the gas-phase dissociation ZnH(iPr) → Zn(iPr) + H
functional: r2SCAN-D4//ωB97X-D3(BJ)
remark: not checked against measurements
BDE at 0 K: 3.14 eV

the gas-phase dissociation RhCp(CO)2 → Rh(CO)2 + Cp
functional: B2GP-PLYP-D3(BJ)//ωB97X-D3(BJ)
remark: not checked against measurements
BDE at 0 K: 4.09 eV